DFT results

GaZn2O2N(10-10) in P63mc, hexagonal by r2SCAN meta-GGA => γ_surf 1.44 J m⁻²
AlIn3Zn4P4Te4(10-14) in R3m, rhombohedral by r2SCAN meta-GGA => γ_surf 0.51 J m⁻²
Os2ReZr6(112) in I4/mcm, tetragonal by r2SCAN meta-GGA => γ_surf 2.01 J m⁻²
Ga2CuHf10Sb5(13-2) in Cm, monoclinic by r2SCAN+rVV10 => γ_surf 1.78 J m⁻²
Zn2Hg(001) in Cmcm, orthorhombic by r2SCAN+rVV10 => γ_surf 0.41 J m⁻²
ZnZrAs2(10-10) in P3m1, trigonal by r2SCAN meta-GGA => γ_surf 0.80 J m⁻²
WTaAs2(20-21) in P-6m2, hexagonal by r2SCAN meta-GGA => γ_surf 1.55 J m⁻²
CdSbP(103) in P41, tetragonal by r2SCAN meta-GGA (remark: may be polar) => γ_surf 0.44 J m⁻²
NOF3(10-1) in P21/c, monoclinic by r2SCAN+rVV10 => γ_surf 0.09 J m⁻²
Co16Zr3Lu5(110) in P-4m2, tetragonal by r2SCAN meta-GGA => γ_surf 2.08 J m⁻²
wurtzite MgTe in P63mc, (11-20) surface by r2SCAN+rVV10 => γ_surf 0.44 J m⁻²
IrBi3O7(111) in Cmcm, orthorhombic by r2SCAN meta-GGA => γ_surf 0.66 J m⁻²
Ca3Rh5In in P-3m1, (0001) surface by r2SCAN meta-GGA => γ_surf 1.21 J m⁻²
GaAgGeSe4(103) in I-4, tetragonal by r2SCAN+rVV10 => γ_surf 0.51 J m⁻²
PbFrAt3(02-21) in R-3c, rhombohedral by r2SCAN+rVV10 => γ_surf 0.21 J m⁻²
TlNbSe3 in Cmc21, (100) surface by r2SCAN+rVV10 (remark: perhaps lowered by a distortion) => γ_surf 0.27 J m⁻²
Zn4PtPd3(101) in I4/mmm, tetragonal by r2SCAN meta-GGA => γ_surf 1.62 J m⁻²
Cs4SnO4 in P-421c, (101) surface by r2SCAN meta-GGA => γ_surf 0.21 J m⁻²
ScZrTc4 in P63mc, (11-20) surface by r2SCAN meta-GGA => γ_surf 2.53 J m⁻²
V2Be3Zn in P63/mmc, (11-22) surface by GGA-PBEsol => γ_surf 2.86 J m⁻²
ZrBiYO5(10-11) in R3m, rhombohedral by r2SCAN+rVV10 => γ_surf 0.69 J m⁻²
CIPS (CuInP2S6) in Cc, (113) surface by r2SCAN+rVV10 (remark: perhaps lowered by a distortion) => γ_surf 0.43 J m⁻²
Mo3LuLiO8(10-12) in P63mc, hexagonal by r2SCAN meta-GGA (remark: may be polar) => γ_surf 1.52 J m⁻²
Si2Te3(10-12) in P-31m, trigonal by r2SCAN+rVV10 => γ_surf 0.29 J m⁻²
MgSi10C10(10-12) in P3m1, trigonal by r2SCAN meta-GGA (remark: may be polar) => γ_surf 3.35 J m⁻²
NbTiAgBaO6(100) in F-43m, cubic by r2SCAN meta-GGA => γ_surf 0.96 J m⁻²
K2Mg4Bi2TeSe in P21, (101) surface by r2SCAN+rVV10 => γ_surf 0.42 J m⁻²
Ag4MgBa(100) in Cmmm, orthorhombic by r2SCAN meta-GGA => γ_surf 0.68 J m⁻²
Ac2Ge2O7 in P21/c, (10-1) surface by r2SCAN meta-GGA => γ_surf 0.76 J m⁻²
Zn2Pt3Ba(100) in Cmcm, orthorhombic by r2SCAN+rVV10 => γ_surf 1.18 J m⁻²
ReWTa2(010) in Cmmm, orthorhombic by r2SCAN meta-GGA => γ_surf 2.99 J m⁻²
Ti2AlAsO8(102) in I-42d, tetragonal by r2SCAN meta-GGA => γ_surf 1.12 J m⁻²